DFT results

Calculations on HfNbMn2 [P4/mmm] with PBEsol yield an average DOS within approximately ±0.4 eV of the Fermi level of 0.830 states/eV per atom, a spin polarization near E$_{F}$ of -18.67 % and a maximum local spin moment of 0.307 Bohr magnetons. Calculations on CoLaSiP [P4/nmm, tetragonal] with HSE06 (remark: doubtful: the cells may be in different spin or electronic states, so their differences needn't come from the stated change) yield an average DOS within approximately ±0.4 eV of the Fermi level of 0.327 states/eV per atom, a spin polarization near E$_{F}$ of 20.61 % and a maximum local spin moment of 0.856 Bohr magnetons.